Computed values

PBEsol predicts that titanium tantalum carbide (Ti2TaC2) in C2/c, No. 15 has a density of states within about 0.2 eV of the Fermi energy of 0.456 states/eV per atom, a Hill-averaged shear modulus GH of 136.3 GPa, a Young's modulus (Voigt–Reuss–Hill average) of 334.5 GPa, a ν (Hill average) of 0.227, a vL (polycrystal) of 6.865 km/s and a vt (polycrystal) of 4.079 km/s.